Calculated properties

- KPuIrO6 (space group Imma), 193Ir Mössbauer spectrum: r2SCAN isomer shift against Ir metal (Ir) 0.08 mm/s
- Y8ZnIn3 (space group P63mc): r2SCAN log moment slope with log volume 0.56, hydrostatic bulk modulus 55.2 GPa
- Hf5TaSi4 (space group P4/m): r2SCAN reflectance (450 nm) 44 %, reflectance (550 nm) 48 %, reflectance (633 nm) 50 %, reflectance (650 nm) 51 %
- Pd4Pt4Ag (space group I4/mmm): r2SCAN nearest neighbours (Pd–Pd) 2.76 Å, nearest neighbours (Pt–Pt) 2.76 Å, nearest neighbours (Pd–Ag) 2.78 Å